DFT results

gaseous CFBr3, name: tribromofluoromethane
functional: ωB97X-D3(BJ)
vibrational zero-point energy: 0.266 eV
harmonic wavenumber of the lowest-frequency vibration: 153 cm⁻¹
ω_max (harmonic): 1112 cm⁻¹

gaseous GaHMe2⁺, doublet, cation of: hydridodimethylgallium
functional: ωB97X-D3(BJ)
vibrational zero-point energy: 2.079 eV